{"formula": "HgZnC4N4S4", "sg": "P1", "case": "neutral N vacancy, 28-atom cell, from the pure elements", "xc": "HSE06", "remark": "doubtful: it includes the strain energy of another functional's geometry", "ΔEf [eV]": 2.8}
{"formula": "In₃Ga₂Al₃As₈", "sg": "P222", "case": "neutral In vacancy (site 2 of 3), 32-atom supercell, elemental reference states", "xc": "HSE06", "remark": "doubtful: it includes the strain energy of another functional's geometry", "ΔEf [eV]": 4.3}
{"formula": "sodalite-type Cd₄Al₆O₁₂Te", "case": "neutral Cd interstitial, 46-atom supercell, elemental reference states", "xc": "optB88-vdW", "remark": "doubtful: it includes the strain energy of another functional's geometry", "ΔEf [eV]": 2.0}
{"formula": "HfNbTi2O8", "sg": "Pmm2", "case": "neutral O vacancy (site 5 of 8), 24-atom cell, from the pure elements", "xc": "MACE-MPA-0 (machine-learned potential)", "ΔEf [eV]": 5.2}
{"formula": "Rb₄Fe₂S₅", "sg": "P-1", "case": "neutral Cu in an interstitial position, 44-atom supercell, elemental reference states", "xc": "HSE06", "remark": "not the ground state; doubtful: it includes the strain energy of another functional's geometry", "ΔEf [eV]": -1.4}
{"formula": "Rb2PtAs2", "sg": "C2/c", "case": "neutral Li interstitial, 30-atom cell, from the pure elements", "xc": "HSE06", "ΔEf [eV]": 0.3}
{"formula": "Ag₂MnSbSe₄", "sg": "Pmn2₁", "case": "neutral Ag vacancy, 32-atom supercell, elemental reference states", "xc": "r2SCAN", "ΔEf [eV]": 0.4}
{"formula": "Mg₉In₂Al", "sg": "P4/mmm", "case": "neutral Al interstitial, 48-atom supercell, elemental reference states", "xc": "r2SCAN", "remark": "doubtful", "ΔEf [eV]": 1.5}